First-principles data

crystal & theory & activation entropy at 298 K and 1 bar (from separated reactants, singlet path) [J/(mol K)] & zero-point contribution to the activation enthalpy (from separated reactants, singlet path) [kJ/mol] \\
\hline
gas-phase formation of SiH$_2$ClN(CH$_3$)$_2$ and AlH(CH$_3$)$_2$ from SiH$_3$N(CH$_3$)$_2$ and Al(CH$_3$)$_2$Cl via ligand exchange & ωB97X-D3(BJ) & -197.2 & 7.7 \\